{"compound": "TiAlN2", "space_group": "I4_1/amd", "system": "migration of the phosphorus interstitial, resting state: P_N + kicked-out N", "method": "PBEsol on rescaled r²SCAN geometries", "remark": "not checked against measurements; the small cell strains the interstitial, raising its energy; the small cell strains the saddle, raising its energy", "classical (001) in-plane migration barrier (no ZPE) [eV]": 1.81, "ZPE-corrected (001) in-plane migration barrier (ZPE from r2SCAN) [eV]": 1.79}